Simulation summary

| Formula | Symmetry | Case | Theory | Volume [Å³/atom] |
|---|---|---|---|---|
| MoCr₄Ga | F4̄3m, #216 | - | optPBE-vdW | 12.9 |
| PtNiSi2 | Pm | +0.8% biaxial strain in the (001) plane | DFT (PBEsol) | 13.5 |